Relaxed structures from a DFT study of an adatom of Re on free-standing monolayer 2H-MoS2

They can include metastable forms and reference structures, such as a clean host or a free molecule. Learned potentials proposed many of the starting structures, and made any amorphous part.

A slab (Mo36ReS72, charge -2, net moment 3 μB), relaxed in r2SCAN+rVV10:
109
Lattice="19.0338 0 0 -9.5169 16.4837 0 0 0 19" pbc="T T F"
S 3.174 1.833 7.315
S 6.34 1.83 7.301
S 9.52 1.828 7.299
S 12.697 1.829 7.311
S 15.859 1.831 7.327
S -1.581 4.565 7.32
S 1.578 4.568 7.313
S 4.755 4.576 7.301
S 7.931 4.578 7.296
S 11.107 4.577 7.302
S 14.28 4.572 7.312
S -3.169 7.325 7.303
S -0.001 7.319 7.305
S 3.168 7.328 7.297
S 6.343 7.329 7.297
S 9.519 7.329 7.3
S 12.693 7.326 7.303
S -4.756 10.075 7.3
S -1.585 10.073 7.3
S 1.585 10.074 7.299
S 4.756 10.078 7.3
S 7.933 10.081 7.307
S 11.101 10.079 7.308
S -6.353 12.831 7.315
S -3.178 12.823 7.303
S 0.001 12.818 7.299
S 3.179 12.825 7.308
S 6.352 12.833 7.32
S 9.515 12.818 7.323
S -4.772 15.568 7.311
S -1.586 15.563 7.296
S 1.59 15.564 7.301
S 4.773 15.568 7.322
S -0.002 1.789 7.393
S -7.969 15.588 7.391
S 7.965 15.589 7.396
Mo 3.182 0.036 8.874
Mo 15.852 0.034 8.886
Mo 1.622 2.738 8.876
Mo 4.762 2.75 8.865
Mo 7.933 2.746 8.851
Mo 11.102 2.745 8.858
Mo 14.272 2.748 8.877
Mo 17.413 2.736 8.884
Mo -3.172 5.501 8.863
Mo 0 5.494 8.871
Mo 3.172 5.502 8.854
Mo 6.345 5.497 8.851
Mo 9.517 5.494 8.853
Mo 12.69 5.496 8.859
Mo -4.754 8.244 8.857
Mo -1.584 8.245 8.858
Mo 1.584 8.245 8.855
Mo 4.755 8.244 8.852
Mo 7.929 8.241 8.854
Mo 11.105 8.241 8.857
Mo -6.338 10.986 8.859
Mo -3.169 10.989 8.856
Mo 0 10.989 8.855
Mo 3.168 10.989 8.857
Mo 6.338 10.986 8.86
Mo 9.517 10.985 8.873
Mo -4.758 13.737 8.868
Mo -1.585 13.733 8.854
Mo 1.584 13.732 8.858
Mo 4.758 13.736 8.875
Mo 7.957 13.711 8.883
Mo 11.077 13.711 8.879
Mo -3.166 16.48 8.853
Mo 0 16.479 8.853
Mo 3.166 16.479 8.863
Mo 0 -0.001 8.965
S 6.352 1.829 10.41
S 9.514 1.828 10.409
S 12.679 1.829 10.421
S -1.593 4.587 10.425
S 1.598 4.587 10.419
S 4.761 4.586 10.41
S 7.93 4.579 10.405
S 11.101 4.579 10.41
S 14.274 4.587 10.421
S -3.169 7.333 10.416
S 0.001 7.331 10.416
S 3.171 7.331 10.41
S 6.342 7.326 10.407
S 9.516 7.325 10.408
S 12.692 7.328 10.412
S -4.752 10.073 10.414
S -1.584 10.075 10.413
S 1.583 10.074 10.413
S 4.752 10.07 10.413
S 7.925 10.067 10.417
S 11.109 10.068 10.417
S -6.34 12.809 10.42
S -3.169 12.819 10.413
S -0.002 12.818 10.413
S 3.166 12.817 10.418
S 6.342 12.807 10.426
S -4.746 15.573 10.417
S -1.584 15.563 10.41
S 1.579 15.562 10.415
S 4.745 15.57 10.427
S 3.189 1.841 10.455
S 15.848 1.839 10.467
S 9.519 12.804 10.462
S 0.004 1.949 10.671
S -7.826 15.511 10.669
S 7.831 15.509 10.677
Re 0.004 0.001 11.704

A slab (Mo36ReS72, net moment 1 μB), relaxed in r2SCAN+rVV10:
109
Lattice="19.0338 0 0 -9.5169 16.4837 0 0 0 19" pbc="T T F"
S 0.022 1.934 6.882
S -1.587 4.62 6.946
S -4.723 10.051 6.945
S -6.245 12.788 6.882
S 3.159 1.766 7.034
S 6.316 1.815 7.045
S 9.486 1.822 7.034
S 12.66 1.822 7.007
S 15.835 1.831 6.963
S 4.753 4.549 7.034
S 1.612 4.601 6.985
S 7.907 4.557 7.034
S 11.075 4.563 7.006
S 14.257 4.576 6.97
S -3.161 7.333 6.958
S 0.025 7.347 6.978
S 3.194 7.334 7.017
S 6.341 7.31 7.034
S 9.494 7.306 7.008
S 12.678 7.312 6.97
S -1.555 10.084 6.978
S 1.614 10.089 7.012
S 4.778 10.081 7.034
S 7.93 10.056 7.019
S 11.089 10.051 6.964
S -3.14 12.831 6.985
S 0.018 12.835 7.016
S 3.188 12.833 7.033
S 6.359 12.829 7.036
S 9.486 12.777 6.953
S -7.978 15.541 6.974
S -4.822 15.588 7.033
S -1.615 15.578 7.034
S 1.57 15.572 7.033
S 4.741 15.575 7.017
S 7.878 15.563 6.952
Mo 18.945 0.107 8.425
Mo 11.152 13.606 8.425
Mo 15.859 0.014 8.54
Mo -1.594 2.783 8.482
Mo 1.579 2.759 8.529
Mo 14.264 2.753 8.534
Mo -3.176 5.505 8.512
Mo 0.002 5.511 8.523
Mo 12.68 5.489 8.536
Mo -4.751 8.233 8.512
Mo -1.577 8.247 8.526
Mo 11.102 8.229 8.535
Mo -6.317 10.963 8.482
Mo -3.157 10.982 8.523
Mo 9.53 10.981 8.542
Mo -4.751 13.724 8.529
Mo 12.681 0.005 8.58
Mo 4.726 2.714 8.595
Mo 7.906 2.733 8.598
Mo 11.086 2.742 8.573
Mo 3.173 5.498 8.57
Mo 6.332 5.478 8.593
Mo 9.504 5.483 8.574
Mo 4.767 8.245 8.586
Mo 7.931 8.233 8.581
Mo 1.597 8.251 8.559
Mo 0.014 10.994 8.559
Mo 3.189 10.999 8.584
Mo 6.366 10.996 8.589
Mo -1.582 13.735 8.569
Mo 1.593 13.742 8.586
Mo 4.775 13.751 8.588
Mo 7.967 13.758 8.567
Mo -6.467 16.413 8.593
Mo -3.217 16.471 8.595
Mo -0.021 16.48 8.592
S -0.028 1.879 10.04
S -6.317 12.772 10.039
S 3.094 1.778 10.125
S 9.506 1.828 10.145
S 12.693 1.846 10.119
S 15.872 1.863 10.07
S -1.593 4.59 10.063
S 1.569 4.584 10.096
S 4.732 4.56 10.142
S 7.923 4.571 10.146
S 11.107 4.581 10.117
S 14.28 4.588 10.081
S -3.17 7.327 10.073
S -0.005 7.329 10.092
S 3.168 7.33 10.129
S 6.346 7.318 10.143
S 9.532 7.322 10.12
S 12.7 7.325 10.081
S -4.752 10.061 10.063
S -1.586 10.068 10.092
S 1.591 10.076 10.123
S 4.775 10.081 10.142
S 7.963 10.078 10.129
S 11.137 10.066 10.071
S -3.176 12.803 10.096
S 0.001 12.815 10.128
S 3.187 12.831 10.142
S 6.379 12.841 10.133
S -4.844 15.526 10.125
S -1.616 15.554 10.141
S 1.58 15.572 10.142
S 4.778 15.593 10.128
S 6.31 1.811 10.157
S 9.582 12.898 10.162
S 8.033 15.589 10.159
Re -8.625 15.163 10.316
S -7.683 15.713 12.118

A slab (Mo36ReS72, net moment 1 μB), relaxed in HSE06:
109
Lattice="18.902 0 0 -9.451 16.3696 0 0 0 19" pbc="T T F"
S 0.021 1.919 6.872
S -1.576 4.588 6.931
S -3.138 7.282 6.942
S -4.69 9.981 6.93
S -6.203 12.699 6.872
S 9.422 12.688 6.942
S 7.824 15.458 6.941
S 3.137 1.75 7.024
S 6.272 1.802 7.03
S 9.42 1.809 7.017
S 12.572 1.809 6.991
S 15.725 1.817 6.951
S 4.72 4.516 7.019
S 7.852 4.526 7.018
S 10.998 4.531 6.989
S 14.159 4.545 6.955
S 1.601 4.568 6.971
S 0.025 7.296 6.962
S 3.173 7.283 7.001
S 6.298 7.26 7.018
S 9.428 7.255 6.993
S 12.59 7.261 6.955
S -1.544 10.014 6.962
S 1.604 10.019 6.996
S 4.747 10.012 7.018
S 7.877 9.988 7.008
S 11.011 9.981 6.953
S -3.119 12.743 6.97
S 0.018 12.746 6.999
S 3.168 12.744 7.017
S 6.32 12.743 7.025
S -7.922 15.433 6.971
S -4.791 15.482 7.023
S -1.605 15.47 7.018
S 1.56 15.464 7.016
S 4.709 15.466 7.004
Mo 18.814 0.107 8.411
Mo 11.074 13.511 8.411
Mo 15.748 0.014 8.521
Mo 1.567 2.741 8.508
Mo 11.01 2.723 8.548
Mo 14.164 2.734 8.511
Mo -1.584 2.766 8.461
Mo 9.439 5.445 8.549
Mo -3.154 5.467 8.489
Mo 0.002 5.473 8.5
Mo 3.151 5.461 8.546
Mo 12.593 5.451 8.512
Mo -4.717 8.176 8.489
Mo -1.565 8.19 8.502
Mo 1.587 8.194 8.534
Mo 11.025 8.171 8.513
Mo -6.272 10.884 8.461
Mo -3.135 10.905 8.499
Mo 0.014 10.918 8.534
Mo 9.466 10.905 8.526
Mo -4.717 13.627 8.507
Mo -1.571 13.639 8.545
Mo 12.593 0.005 8.556
Mo 4.694 2.695 8.573
Mo 7.852 2.714 8.573
Mo 6.288 5.44 8.568
Mo 4.735 8.188 8.562
Mo 7.877 8.175 8.558
Mo 3.168 10.923 8.559
Mo 6.323 10.921 8.567
Mo 1.582 13.646 8.56
Mo 4.742 13.656 8.565
Mo 7.916 13.665 8.55
Mo -6.42 16.299 8.579
Mo -3.194 16.358 8.572
Mo -0.021 16.366 8.567
S -0.03 1.871 10.014
S 15.76 1.854 10.041
S -1.583 4.561 10.032
S 14.181 4.557 10.049
S -3.147 7.276 10.041
S 12.613 7.273 10.05
S -4.716 9.989 10.032
S 11.064 9.992 10.043
S -6.269 12.679 10.012
S 3.072 1.77 10.097
S 6.268 1.799 10.126
S 9.441 1.815 10.112
S 12.605 1.834 10.086
S 4.7 4.529 10.11
S 7.868 4.539 10.113
S 11.031 4.549 10.084
S 1.558 4.554 10.065
S -0.004 7.278 10.06
S 3.147 7.279 10.096
S 6.301 7.267 10.111
S 9.466 7.27 10.088
S -1.574 9.998 10.06
S 1.58 10.006 10.09
S 4.741 10.011 10.11
S 7.906 10.005 10.1
S -3.152 12.712 10.064
S 0.002 12.726 10.095
S 3.164 12.741 10.109
S 6.334 12.753 10.103
S 9.514 12.8 10.133
S -4.806 15.415 10.097
S -1.603 15.445 10.109
S 1.568 15.464 10.109
S 4.741 15.485 10.099
S 7.972 15.487 10.125
Re -8.549 15.062 10.305
S -7.661 15.594 12.128

A slab (Mo36ReS72, charge +2, net moment 5 μB), relaxed in HSE06:
109
Lattice="18.902 0 0 -9.451 16.3696 0 0 0 19" pbc="T T F"
S 6.297 1.823 7.216
S 9.451 1.823 7.2
S 12.605 1.823 7.216
S -1.579 4.53 7.239
S 1.58 4.53 7.239
S 4.727 4.542 7.216
S 7.876 4.548 7.199
S 11.026 4.548 7.199
S 14.175 4.542 7.216
S -3.153 7.27 7.204
S 0 7.262 7.21
S 3.153 7.27 7.204
S 6.304 7.274 7.2
S 9.451 7.275 7.199
S 12.598 7.274 7.2
S -4.731 10.004 7.204
S -1.578 10.002 7.197
S 1.578 10.002 7.197
S 4.732 10.004 7.204
S 7.881 10.005 7.216
S 11.021 10.005 7.216
S -6.318 12.737 7.239
S -3.162 12.739 7.21
S 0 12.736 7.197
S 3.162 12.739 7.209
S 6.318 12.737 7.239
S -4.738 15.473 7.239
S -1.578 15.465 7.204
S 1.579 15.465 7.204
S 4.739 15.473 7.239
S 0 1.803 7.311
S 3.149 1.818 7.254
S 15.754 1.818 7.254
S 9.451 12.734 7.254
S -7.889 15.468 7.311
S 7.89 15.468 7.311
Mo 9.451 0.003 8.75
Mo 9.451 5.457 8.748
Mo 4.729 8.184 8.75
Mo 14.174 8.183 8.75
Mo 0 10.913 8.744
Mo 3.173 0.015 8.822
Mo 6.311 0.004 8.767
Mo 12.592 0.004 8.767
Mo 15.73 0.015 8.821
Mo 1.6 2.74 8.822
Mo 4.738 2.735 8.783
Mo 7.88 2.732 8.754
Mo 11.022 2.732 8.754
Mo 14.165 2.735 8.783
Mo 17.303 2.74 8.822
Mo 0 5.456 8.777
Mo 3.159 5.464 8.768
Mo 6.307 5.459 8.754
Mo 12.596 5.459 8.754
Mo 15.743 5.464 8.767
Mo -1.577 8.185 8.75
Mo 1.577 8.185 8.75
Mo 7.877 8.179 8.754
Mo 11.025 8.179 8.754
Mo -3.151 10.912 8.75
Mo 3.152 10.912 8.75
Mo 6.299 10.903 8.767
Mo 9.451 10.899 8.783
Mo 12.603 10.903 8.767
Mo -4.726 13.642 8.777
Mo -1.574 13.643 8.75
Mo 1.575 13.643 8.75
Mo 4.727 13.642 8.777
Mo 7.878 13.615 8.822
Mo 11.024 13.615 8.822
Mo 0 0 8.865
S 6.326 1.825 10.316
S 9.451 1.821 10.301
S 12.576 1.825 10.316
S -1.593 4.591 10.334
S 1.594 4.591 10.334
S 4.743 4.567 10.316
S 7.883 4.551 10.301
S 11.02 4.551 10.301
S 14.159 4.567 10.316
S -3.155 7.289 10.304
S 0 7.29 10.306
S 3.155 7.289 10.304
S 6.303 7.275 10.301
S 9.451 7.268 10.301
S 12.6 7.275 10.301
S -4.716 9.993 10.304
S -1.572 10.005 10.295
S 1.573 10.005 10.295
S 4.716 9.993 10.304
S 7.868 9.979 10.316
S 11.034 9.979 10.316
S -6.272 12.694 10.334
S -3.138 12.725 10.306
S 0 12.729 10.295
S 3.138 12.725 10.306
S 6.272 12.695 10.334
S -4.678 15.455 10.334
S -1.561 15.458 10.304
S 1.561 15.458 10.304
S 4.679 15.455 10.334
S 3.191 1.843 10.355
S 15.711 1.843 10.355
S 0 1.924 10.41
S 9.451 12.685 10.355
S -7.785 15.408 10.41
S 7.785 15.408 10.41
Re 0.001 0.001 11.803

A slab (Mo36ReS72, charge +1, net moment 6 μB), relaxed in HSE06:
109
Lattice="18.902 0 0 -9.451 16.3696 0 0 0 19" pbc="T T F"
S -0.001 1.812 7.031
S 3.15 1.818 7.004
S 6.299 1.82 6.986
S 9.45 1.819 6.979
S 12.602 1.82 6.986
S 15.751 1.818 7.004
S -1.579 4.538 6.997
S 1.577 4.538 6.997
S 4.726 4.545 6.986
S 7.876 4.547 6.978
S 11.025 4.547 6.978
S 14.175 4.545 6.986
S -3.152 7.272 6.981
S -0.001 7.268 6.984
S 3.151 7.272 6.981
S 6.301 7.274 6.979
S 9.45 7.274 6.978
S 12.6 7.274 6.979
S -4.729 10.003 6.981
S -1.577 10.002 6.979
S 1.576 10.002 6.979
S 4.727 10.003 6.981
S 7.877 10.003 6.986
S 11.024 10.003 6.986
S -6.31 12.733 6.997
S -3.157 12.735 6.984
S -0.001 12.733 6.979
S 3.156 12.735 6.984
S 6.309 12.733 6.997
S 9.45 12.731 7.004
S -7.882 15.463 7.032
S -4.732 15.466 6.997
S -1.577 15.462 6.981
S 1.576 15.462 6.981
S 4.731 15.466 6.997
S 7.881 15.463 7.032
Mo 6.305 0.002 8.536
Mo 9.45 0.001 8.528
Mo 12.596 0.002 8.536
Mo 4.733 2.732 8.542
Mo 7.878 2.73 8.529
Mo 11.023 2.73 8.529
Mo 14.168 2.732 8.542
Mo -0.001 5.454 8.541
Mo 3.154 5.459 8.536
Mo 6.303 5.457 8.529
Mo 9.45 5.456 8.526
Mo 12.598 5.457 8.529
Mo 15.747 5.459 8.536
Mo -1.577 8.184 8.528
Mo 1.575 8.184 8.528
Mo 4.726 8.183 8.528
Mo 7.876 8.181 8.529
Mo 11.025 8.181 8.529
Mo 14.174 8.183 8.528
Mo -3.152 10.912 8.528
Mo -0.001 10.913 8.526
Mo 3.151 10.912 8.528
Mo 6.3 10.907 8.536
Mo 9.45 10.904 8.542
Mo 12.601 10.907 8.536
Mo -4.728 13.642 8.541
Mo -1.576 13.642 8.528
Mo 1.575 13.642 8.529
Mo 4.727 13.642 8.541
Mo -0.001 -0.001 8.582
Mo 3.162 0.01 8.561
Mo 15.739 0.01 8.561
Mo 1.589 2.733 8.561
Mo 17.311 2.733 8.561
Mo 7.878 13.625 8.561
Mo 11.023 13.625 8.561
S 3.174 1.833 10.105
S 6.313 1.822 10.084
S 9.45 1.82 10.077
S 12.588 1.822 10.084
S 15.726 1.833 10.105
S -0.001 1.856 10.121
S 7.879 4.549 10.076
S 11.022 4.549 10.076
S -1.585 4.566 10.093
S 1.584 4.566 10.093
S 4.735 4.556 10.084
S 14.166 4.556 10.084
S -3.153 7.281 10.079
S -0.001 7.281 10.079
S 3.152 7.281 10.079
S 6.301 7.274 10.077
S 9.45 7.271 10.076
S 12.6 7.274 10.077
S -4.722 9.998 10.079
S -1.575 10.004 10.075
S 1.573 10.004 10.075
S 4.721 9.998 10.079
S 7.872 9.99 10.084
S 11.029 9.99 10.084
S -6.289 12.714 10.093
S -3.146 12.728 10.08
S -0.001 12.73 10.075
S 3.145 12.728 10.08
S 6.288 12.714 10.093
S 9.45 12.703 10.105
S -7.844 15.44 10.121
S 7.842 15.441 10.121
S -4.705 15.458 10.093
S -1.569 15.459 10.079
S 1.568 15.459 10.079
S 4.704 15.458 10.093
Re -0.001 -0.001 12.022

A slab (Mo36ReS72, net moment 1 μB), relaxed in HSE06:
109
Lattice="18.902 0 0 -9.451 16.3696 0 0 0 19" pbc="T T F"
S 0.044 1.809 6.939
S 1.601 4.537 6.945
S -1.595 4.629 6.88
S -0.001 7.302 6.933
S 1.564 9.999 6.943
S 3.118 12.7 6.931
S 4.635 15.421 6.875
S 7.913 15.409 6.94
S 3.176 1.808 6.992
S 6.321 1.812 7.012
S 9.483 1.819 7.017
S 12.667 1.831 7.024
S 15.791 1.785 6.963
S 4.756 4.528 6.986
S 7.908 4.528 7.015
S 11.055 4.521 7.03
S 14.189 4.467 7.027
S 9.475 7.246 7.019
S 12.606 7.236 7.021
S -3.176 7.283 6.974
S 3.168 7.264 6.953
S 6.33 7.251 6.989
S -4.748 10.001 7.004
S -1.6 10.012 6.964
S 4.739 9.98 6.957
S 7.9 9.976 6.995
S 11.028 9.981 7.021
S -6.324 12.732 7.02
S -3.177 12.735 6.996
S -0.029 12.73 6.962
S 6.32 12.702 6.955
S 9.443 12.713 7.014
S -7.892 15.463 7.024
S -4.738 15.459 7.014
S -1.59 15.462 6.998
S 1.546 15.46 6.968
Mo -1.501 2.814 8.416
Mo 6.27 16.243 8.404
Mo 18.863 0.019 8.547
Mo 1.588 2.728 8.504
Mo 4.736 2.722 8.549
Mo 6.318 5.441 8.545
Mo -3.142 5.456 8.512
Mo 0.008 5.478 8.463
Mo 3.162 5.452 8.506
Mo -1.577 8.189 8.503
Mo 1.579 8.183 8.489
Mo 4.734 8.169 8.512
Mo 14.176 8.178 8.549
Mo -3.161 10.911 8.536
Mo -0.009 10.907 8.503
Mo 3.143 10.894 8.49
Mo 6.303 10.891 8.516
Mo -1.587 13.635 8.534
Mo 1.562 13.624 8.499
Mo 4.702 13.602 8.461
Mo 7.852 13.632 8.533
Mo 3.143 16.347 8.506
Mo -0.002 16.357 8.543
Mo 3.14 0.005 8.561
Mo 14.294 2.645 8.583
Mo 7.898 2.715 8.564
Mo 11.071 2.707 8.573
Mo 9.475 5.433 8.573
Mo 12.631 5.414 8.574
Mo 7.888 8.164 8.55
Mo 11.038 8.16 8.57
Mo 9.449 10.896 8.562
Mo 12.592 10.908 8.564
Mo -4.741 13.64 8.559
Mo 11.003 13.644 8.568
Mo -3.154 16.364 8.557
S -1.546 4.579 10.017
S 1.569 4.561 10.035
S 0.009 7.274 10.033
S 3.146 7.271 10.048
S 1.574 9.993 10.042
S 3.144 12.709 10.032
S 6.258 12.711 10.047
S 4.703 15.405 10.003
S 3.136 1.834 10.092
S 6.307 1.813 10.105
S 9.479 1.794 10.108
S 12.68 1.762 10.1
S -0.122 1.852 10.116
S 4.722 4.55 10.08
S 7.885 4.533 10.11
S 11.057 4.518 10.127
S 14.251 4.487 10.099
S 12.626 7.248 10.112
S -3.132 7.27 10.068
S 6.296 7.266 10.083
S 9.458 7.258 10.114
S -4.721 9.998 10.098
S -1.569 9.995 10.062
S 4.713 9.99 10.051
S 7.861 9.988 10.092
S 11.025 9.987 10.113
S -6.316 12.733 10.111
S -3.153 12.724 10.091
S 0.001 12.716 10.06
S 9.419 12.728 10.101
S -1.575 15.444 10.094
S 1.578 15.431 10.063
S -7.906 15.48 10.1
S -4.735 15.46 10.107
S 7.837 15.516 10.152
Re 16.4 1.367 10.342
S 15.522 2.029 12.125

A slab (Mo36ReS72, net moment 5 μB), relaxed in HSE06:
109
Lattice="18.902 0 0 -9.451 16.3696 0 0 0 19" pbc="T T F"
S 3.156 1.819 7.226
S 6.302 1.817 7.221
S 9.455 1.818 7.22
S 12.608 1.82 7.233
S -1.578 4.536 7.243
S 1.575 4.544 7.226
S 4.728 4.545 7.215
S 7.88 4.546 7.214
S 11.031 4.546 7.221
S 14.181 4.542 7.234
S -3.151 7.273 7.227
S -0.003 7.27 7.223
S 3.149 7.277 7.211
S 6.303 7.275 7.211
S 9.456 7.275 7.215
S 12.605 7.274 7.223
S -4.727 10.006 7.225
S -1.578 10.004 7.222
S 1.573 10.005 7.216
S 4.724 10.004 7.212
S 7.88 10.004 7.218
S 11.029 10.006 7.224
S -6.305 12.738 7.237
S -3.158 12.736 7.229
S -0.002 12.734 7.22
S 3.153 12.737 7.222
S 6.305 12.733 7.227
S 9.455 12.73 7.233
S -4.732 15.46 7.234
S -1.577 15.46 7.222
S 1.577 15.462 7.224
S 4.733 15.469 7.241
S -0.004 1.809 7.275
S 15.759 1.816 7.258
S -7.896 15.471 7.275
S 7.88 15.466 7.275
Mo 3.156 0.022 8.787
Mo 6.303 0.001 8.772
Mo 9.45 0 8.769
Mo 12.596 0 8.78
Mo 15.739 0.003 8.809
Mo 18.891 0.004 8.821
Mo 1.603 2.73 8.78
Mo 4.733 2.732 8.771
Mo 7.879 2.729 8.765
Mo 11.026 2.729 8.772
Mo 14.173 2.731 8.79
Mo 17.32 2.737 8.811
Mo -3.152 5.461 8.783
Mo 0.001 5.457 8.779
Mo 3.156 5.463 8.763
Mo 6.304 5.458 8.76
Mo 9.453 5.456 8.764
Mo 12.601 5.458 8.773
Mo -4.725 8.186 8.772
Mo -1.575 8.186 8.771
Mo 1.576 8.186 8.763
Mo 4.726 8.185 8.758
Mo 7.877 8.182 8.761
Mo 11.027 8.183 8.768
Mo -6.3 10.912 8.776
Mo -3.151 10.914 8.773
Mo -0.001 10.914 8.766
Mo 3.15 10.912 8.763
Mo 6.298 10.905 8.764
Mo 9.452 10.906 8.775
Mo -4.729 13.644 8.784
Mo -1.576 13.642 8.771
Mo 1.574 13.641 8.769
Mo 4.725 13.64 8.778
Mo 7.884 13.618 8.784
Mo 11.015 13.629 8.793
S 3.171 1.831 10.338
S 6.309 1.823 10.317
S 9.449 1.82 10.316
S 12.59 1.82 10.329
S 7.877 4.549 10.31
S 11.022 4.549 10.317
S -1.577 4.572 10.34
S 1.592 4.563 10.319
S 4.733 4.556 10.312
S 14.17 4.556 10.33
S -3.151 7.284 10.323
S 0.005 7.282 10.318
S 3.154 7.28 10.309
S 6.301 7.275 10.307
S 9.449 7.273 10.311
S 12.6 7.277 10.319
S -4.723 10.003 10.322
S -1.573 10.006 10.318
S 1.576 10.003 10.311
S 4.722 9.998 10.309
S 7.872 9.993 10.314
S 11.027 9.995 10.32
S -6.297 12.723 10.333
S -3.147 12.732 10.322
S 0 12.73 10.316
S 3.146 12.726 10.316
S 6.291 12.709 10.32
S 9.451 12.71 10.341
S -4.715 15.466 10.328
S -1.573 15.46 10.319
S 1.567 15.457 10.32
S 4.701 15.45 10.337
S 15.736 1.828 10.354
S 0.03 1.888 10.415
S 7.818 15.4 10.414
S -7.848 15.452 10.421
Re -9.439 16.366 11.789

A slab (Mo36ReS72, charge -1), relaxed in HSE06:
109
Lattice="18.902 0 0 -9.451 16.3696 0 0 0 19" pbc="T T F"
S 0 2.155 7.586
S 6.311 1.84 7.843
S 9.451 1.846 7.834
S 12.591 1.84 7.843
S 0 12.699 7.842
S -1.561 15.444 7.819
S 1.561 15.444 7.819
S 3.187 1.787 7.868
S 15.715 1.787 7.868
S -1.607 4.6 7.86
S 1.607 4.6 7.86
S 4.742 4.576 7.878
S 7.885 4.593 7.882
S 11.017 4.593 7.882
S 14.16 4.576 7.878
S -3.164 7.288 7.895
S 0 7.281 7.875
S 3.165 7.288 7.895
S 6.327 7.318 7.935
S 12.576 7.318 7.935
S -4.739 9.996 7.938
S -1.578 9.982 7.879
S 1.579 9.982 7.879
S 4.739 9.996 7.938
S -3.141 12.697 7.878
S 3.142 12.697 7.878
S -7.742 15.331 7.947
S 7.742 15.331 7.947
S -4.691 15.425 7.894
S 4.691 15.425 7.894
S 9.451 7.336 7.956
S 7.915 10.069 8.033
S 10.987 10.069 8.033
S -6.286 12.7 7.988
S 6.287 12.7 7.988
S 9.451 12.836 8.199
Mo 0 0.214 8.969
Mo 6.356 0.004 9.381
Mo 9.451 0.003 9.364
Mo 12.547 0.004 9.381
Mo -1.587 2.748 9.35
Mo 1.587 2.748 9.35
Mo 4.741 2.741 9.403
Mo 7.884 2.745 9.396
Mo 11.018 2.745 9.396
Mo 14.162 2.741 9.403
Mo 0 5.463 9.41
Mo 3.161 5.469 9.431
Mo 6.309 5.47 9.445
Mo 12.593 5.47 9.445
Mo 15.742 5.469 9.431
Mo -1.57 8.175 9.435
Mo 1.57 8.175 9.435
Mo -3.122 10.894 9.448
Mo 0 10.896 9.416
Mo 3.122 10.894 9.448
Mo -1.551 13.629 9.391
Mo 1.551 13.629 9.391
Mo 9.451 5.477 9.454
Mo -4.714 8.176 9.472
Mo 4.714 8.176 9.472
Mo 7.877 8.207 9.523
Mo 11.026 8.207 9.523
Mo -6.256 10.893 9.541
Mo 6.256 10.893 9.541
Mo -4.652 13.603 9.473
Mo 4.652 13.603 9.473
Mo -6.203 16.352 9.475
Mo 6.204 16.352 9.475
Mo 9.451 10.96 9.632
Mo -7.66 13.593 9.709
Mo 7.66 13.593 9.709
S 0 1.686 10.819
Re 9.451 15.397 10.808
S 3.156 1.848 10.94
S 6.322 1.824 10.937
S 9.451 1.815 10.928
S 12.58 1.824 10.937
S 15.746 1.848 10.94
S -1.573 4.523 10.942
S 1.573 4.523 10.943
S 0 12.726 10.948
S -1.536 15.462 10.925
S 1.536 15.462 10.925
S 4.731 4.539 10.973
S 7.879 4.536 10.978
S 11.024 4.536 10.978
S 14.171 4.539 10.973
S -3.129 7.259 10.999
S 0 7.255 10.979
S 3.129 7.259 10.999
S 6.284 7.26 11.026
S 9.451 7.262 11.047
S 12.618 7.26 11.026
S -4.655 9.965 11.036
S -1.548 9.987 10.985
S 1.548 9.987 10.985
S 4.655 9.965 11.036
S -3.06 12.717 10.989
S 3.06 12.717 10.989
S -4.569 15.471 10.971
S 4.57 15.471 10.971
S 7.843 9.997 11.112
S 11.059 9.997 11.112
S -6.087 12.632 11.145
S 6.087 12.632 11.145
S 9.451 12.82 11.21
S -7.275 15.284 11.414
S 7.276 15.284 11.414
